According to vdW-DF-cx, the cubic AgS2 (001) surface (space group Pa-3) (film thickness 12.2 Å) has a near-Fermi-level density of states (DOS, window half-width ≈ 0.2 eV) of 0.507 states/eV per atom.

At the MS0 level, palladium on the nickel site in tetragonal LaNiN (space group P4_2/mmc) (dopant: Pd, 12.5%) shows a near-Fermi-level density of states (DOS, window half-width ≈ 0.4 eV) of 0.340 states/eV per atom.

At the r2SCAN meta-GGA level, neutral molybdenum on the aluminum site (next to 4 Al, 2 Mo and 6 Ti) in monoclinic Ti4MoAl3 (space group Cm) (32-atom host supercell) shows a near-Fermi-level density of states (DOS, window half-width ≈ 0.4 eV) of 0.799 states/eV per atom.

At the DFT-LDA level, orthorhombic Pd5Sn (space group Cmmm) (remark: doubtful: it includes the strain energy of another functional's geometry) shows a heat of formation of -0.35 eV/atom.